First-principles data

With r2SCAN, we obtain for BaAu₂GaGe (space group No. 119) a real dielectric function ε_1(633 nm) of -4.9 and an imaginary dielectric function ε_2(633 nm) of 14.